Simulation summary

At the HSE06-D3(BJ)//r2SCAN+rVV10 level, the etch step (*O)SiF3 + HCl(g) → *OH + SiClF3(g) (HCl breaking the last Si-O back bond; once the site has reacted with 2 HF) on amorphous SiO₂ with a surface concentration of 1.4 free –OH sites/nm² (at the Si that starts bonded to F at 1.56, F at 1.57, F at 1.58 and O at 1.59 Å, whose 1.59 Å bond breaks, 1.45 nm² cell) (remark: one patch of a glass that a learned potential made; one site of one small amorphous model; the surface is metastable, as it has a lower form) shows a calculated gap of the thin slab with its surface states (before the step) of 7.06 eV, a highest occupied level of the slab (before the step, relative to vacuum) of -9.25 eV, a lowest unoccupied level of the slab (before the step, relative to vacuum) of -2.19 eV, a calculated gap of the thin slab with its surface states (after the step, with any gaseous product gone) of 7.10 eV, a highest occupied level of the slab (after the step, with any gaseous product gone, relative to vacuum) of -9.24 eV and a lowest unoccupied level of the slab (after the step, with any gaseous product gone, relative to vacuum) of -2.14 eV.

At the HSE06-D3(BJ)//r2SCAN+rVV10 level, the etch step (*Si)(*SiH)SiH2 + H(g) → (*Si)SiH3 + *SiH• (H• breaking the Si-Si chain bond; once the site has reacted with 1 H2) on hydrogen-terminated silicon (110) with one Si-H bond per top-layer atom (1.25 nm² cell) (remark: its k-points omit Γ, so the gap may be too wide) shows a calculated gap of the thin slab with its surface states (with the products adsorbed) of 1.58 eV.

At the HSE06-D3(BJ)//r2SCAN+rVV10 level, a neutral C atom on Si's site in clean Si(001)-2×1, strained by +3.0% in its plane (2.51 nm² cell) (remark: a bare dimer is flat rather than buckled in some state; its electronic state is in doubt; its k-points omit Γ, so the gap may be too wide; on this stretched face a flat dimer may be lower) shows a calculated gap of the thin slab with its surface states (with C in the sixth atomic layer) of 0.62 eV, a highest occupied level of the slab (with C in the sixth atomic layer, relative to vacuum) of -5.34 eV, a lowest unoccupied level of the slab (with C in the sixth atomic layer, relative to vacuum) of -4.72 eV, a calculated gap of the thin slab with its surface states (with C in the ninth atomic layer) of 0.62 eV, a highest occupied level of the slab (with C in the ninth atomic layer, relative to vacuum) of -5.34 eV and a lowest unoccupied level of the slab (with C in the ninth atomic layer, relative to vacuum) of -4.72 eV.

According to r2SCAN+rVV10, the reaction O-H* + TiCp(NMe2)3 → O-Ti(C5H5)(NMe2)2* + HNMe2 (first ligand exchange) on hydroxylated α-Al₂O₃(0001) with 15.3 bridging OH per nm² (1.37 nm² cell) (remark: other bonds change too) has a calculated gap of the thin slab with its surface states (after the step, with any gaseous product gone) of 2.46 eV.

At the r2SCAN+rVV10 level, the etch step (*Ge)2(*GeH)GeH + Br(g) → (*Ge)2(*GeH)Ge• + HBr(g) (Br• taking H) on dimerized Ge(100)-(2×1) with one terminal Ge-H bond per dimer atom (1.28 nm² cell) (remark: its k-points omit Γ, so the gap may be too wide) shows a calculated gap of the thin slab with its surface states (before the step) of 1.39 eV.

According to HSE06-D3(BJ)//r2SCAN+rVV10, the etch step (*N)2SiF2 + HF(g) + NH3(g) → (*N)SiF3 + *NH + NH3(g) (HF breaking the Si-N back bond, with NH3 as the proton's relay; once the site has reacted with 1 HF) on a-Si₃N₄ surface model with 4.3 NH₂ sites and 4.3 NH sites per nm² (at the Si that starts bonded to F at 1.59, F at 1.60, N at 1.71 and N at 1.73 Å, whose 1.71 Å bond breaks, 1.16 nm² cell) (remark: its edge-sharing tetrahedra may be unusually reactive; one patch of a glass that a learned potential made; one site of one small amorphous model; the surface is metastable, as it has a lower form) has a calculated gap of the thin slab with its surface states (after the step, with any gaseous product gone) of 4.60 eV, a highest occupied level of the slab (after the step, with any gaseous product gone, relative to vacuum) of -5.59 eV and a lowest unoccupied level of the slab (after the step, with any gaseous product gone, relative to vacuum) of -0.99 eV.

At the HSE06-D3(BJ)//r2SCAN+rVV10 level, the etch step *Al + *NH2 + HCl(g) + H2O(g) → *Al-Cl + H2O(g) + NH3(g) (HCl turning NH2 into NH3, with H2O as the proton's relay) on AlN(101̄0) surface with one NH₂ on every surface Al atom and one H on every surface N atom (0.93 nm² cell) (remark: the saddle covers only a later part of the step) shows a calculated gap of the thin slab with its surface states (at the transition state) of 4.89 eV.

According to HSE06-D3(BJ)//r2SCAN+rVV10, the etch step CHF3(g) → CF2 (near the surface, with no covalent bond to it) + F (on 1 C) + H (on 1 C) (CHF3 breaking its C-F bond) on clean diamond(100)-(2×1) surface with symmetric dimers (1.01 nm² cell) (remark: its k-points omit Γ, so the gap may be too wide; r2SCAN+rVV10's magnetism here may be an artefact) has a calculated gap of the thin slab with its surface states (before the step) of 2.64 eV, a highest occupied level of the slab (before the step, relative to vacuum) of -6.36 eV, a lowest unoccupied level of the slab (before the step, relative to vacuum) of -3.73 eV and a calculated gap of the thin slab with its surface states (with the products adsorbed) of 2.69 eV.